Q: What does r2SCAN+rVV10 give for the reaction HfCp(NMe2)3 → C11H22HfN3* + H* (by C-H scission; HfCp(NMe2)3 = (cyclopentadienyl)tris(dimethylamido)hafnium) at a full inhibitor layer of N,N-dimethylaniline (bound by PhNMe2 → C8H10N* + ½ H2; 1.9 per nm²), less one molecule per cell, on pristine Ru(0001) (1.57 nm² of surface per supercell) (remark: not checked against measurements)?
A: The saddle-point energy relative to the isolated reactants is -1.40 eV, the E_a from the adsorbed state is 0.01 eV, the shift of the transition-state energy by the inhibitor, inhibited less uninhibited surface, each at its best site is 1.65 eV and the reaction energy to the adsorbed products, relative to the separated reactants is -2.24 eV.

Q: What does optB88-vdW//r2SCAN+rVV10 give for the reaction O-H* + Ru(tmm)(CO)3 → O-Ru(CO)3(tmm·H)* (Ru(tmm)(CO)3 = tricarbonyl(trimethylenemethane)ruthenium) at a full inhibitor layer of butyl(dimethylamino)dimethylsilane (bound by SiMe2(nBu)(NMe2) + H* → SiC6H15* + C2H7N; 2.1 per nm²), less one molecule per cell, on OH-terminated amorphous SiO2 (4.1 OH nm⁻²) (1.45 nm² of surface per supercell) (remark: not checked against measurements; from a constrained structure, not a true saddle; one patch of a glass that a learned potential made; the slab has a lower form)?
A: The saddle-point energy relative to the isolated reactants is 0.37 eV, the E_a from the adsorbed state is 1.25 eV and the shift of the transition-state energy by the inhibitor, inhibited less uninhibited surface, each at its best site is 0.47 eV.